First-principles data

1. KCuF6 (R-3m): r²SCAN shifted to the HSE06 gap refractive index at 589 nm (E ⊥ c) 2.17, nc(589 nm) 2.27
2. orthorhombic tin monoselenide (Pnma): r²SCAN+rVV10 shifted to the HSE06 gap refractive index along the a axis at 589 nm 5.20, n (E ∥ b, λ = 589 nm) 5.38, nc(589 nm) 4.69; vs expt.: refractive index 3.595 (extrapolated to infinite wavelength), refractive index 3.8 (at 589 nm)
3. CaSbF5 (P21/c): r²SCAN shifted to the HSE06 gap refractive index n for 589 nm light polarised normal to (001) 1.59, refractive index along the a axis at 589 nm 1.65, n (E ∥ b, λ = 589 nm) 1.66
4. InP4N7 (Pmn2_1): r²SCAN shifted to the HSE06 gap refractive index along the a axis at 589 nm 2.30, n (E ∥ b, λ = 589 nm) 2.24, nc(589 nm) 2.24
5. AgGaI4 (I-4): r²SCAN+rVV10 shifted to the HSE06 gap refractive index at 589 nm (E ⊥ c) 2.22, nc(589 nm) 2.23
6. Pt2GeO6 (C2/m): r²SCAN+rVV10 shifted to the HSE06 gap refractive index at 40° from [001] at a wavelength of 589 nm 2.08, n (E ∥ b, λ = 589 nm) 2.57, n(589 nm) at 45° from the a axis 2.64
7. NaBaInSe3 (Cmcm): r²SCAN+rVV10 shifted to the HSE06 gap refractive index along the a axis at 589 nm 2.72, n (E ∥ b, λ = 589 nm) 2.64, nc(589 nm) 2.67
8. SrFeF4 (I4/mcm): r²SCAN+U shifted to the HSE06 gap refractive index at 589 nm (E ⊥ c) 1.52, nc(589 nm) 1.50
9. C6H4Br2 (P2_1/c): r²SCAN+rVV10 shifted to the HSE06 gap n(589 nm) at 11° from the a axis 1.69, n (E ∥ b, λ = 589 nm) 1.94, refractive index at 20° from [001] at a wavelength of 589 nm 2.06
10. PuOBr2 (Immm): r²SCAN+rVV10 shifted to the HSE06 gap refractive index along the a axis at 589 nm 2.42, n (E ∥ b, λ = 589 nm) 2.15, nc(589 nm) 1.97
11. Tl3La3HfS8 (R-3m): r²SCAN+rVV10 shifted to the HSE06 gap refractive index at 589 nm (E ⊥ c) 2.71, nc(589 nm) 2.75
12. BaYCuCoO5 (P4mm): r²SCAN+U shifted to the HSE06 gap refractive index at 589 nm (E ⊥ c) 2.79, nc(589 nm) 2.39
13. LuTa7O19 (P-6c2): r²SCAN shifted to the HSE06 gap refractive index at 589 nm (E ⊥ c) 2.18, nc(589 nm) 2.25
14. Li2Ag4P6O18·2H2O (P-1): r²SCAN shifted to the HSE06 gap refractive index at 48° from [001] at a wavelength of 589 nm 1.63, refractive index at 589 nm for light polarized at 3° to b 1.65, n(589 nm) at 36° from the a axis 1.67
15. UHIBr (R3m): r²SCAN+rVV10 shifted to the HSE06 gap refractive index at 589 nm (E ⊥ c) 2.60, nc(589 nm) 2.26
16. CdMnO2Cl (P2_1/m): r²SCAN+U shifted to the HSE06 gap n(589 nm) at 23° from the a axis 1.85, refractive index at 12° from [001] at a wavelength of 589 nm 2.06, n (E ∥ b, λ = 589 nm) 2.06
17. Ag5BiF8 (I-4m2): r²SCAN shifted to the HSE06 gap refractive index at 589 nm (E ⊥ c) 1.91, nc(589 nm) 1.94
18. SrCeP2 (R-3m): r²SCAN+rVV10 shifted to the HSE06 gap refractive index at 589 nm (E ⊥ c) 4.21, nc(589 nm) 3.27
19. Ba4Mg(CN2)4F2 (P2_1/c): r²SCAN shifted to the HSE06 gap refractive index at 17° from [001] at a wavelength of 589 nm 1.87, n (E ∥ b, λ = 589 nm) 1.94, n(589 nm) at 36° from the a axis 2.00
20. CmMnSbO (P4/nmm): r²SCAN shifted to the HSE06 gap refractive index at 589 nm (E ⊥ c) 3.97, nc(589 nm) 4.03
21. Ac2Mn2O3Se2 (I4/mmm): r²SCAN shifted to the HSE06 gap refractive index at 589 nm (E ⊥ c) 2.42, nc(589 nm) 2.33
22. RbFe(CO3)2 (R-3): r²SCAN+U shifted to the HSE06 gap refractive index at 589 nm (E ⊥ c) 1.86, nc(589 nm) 1.61
23. NaNpI4 (C2/m): r²SCAN+rVV10 shifted to the HSE06 gap n(589 nm) at 3° from the a axis 2.02, 589 nm index of refraction with vibration direction nearly normal to (001) 2.12, n (E ∥ b, λ = 589 nm) 2.24
24. RbCr5Se8 (C2/m): r²SCAN shifted to the HSE06 gap refractive index at 16° from [001] at a wavelength of 589 nm 2.98, n (E ∥ b, λ = 589 nm) 3.34, n(589 nm) at 31° from the a axis 3.61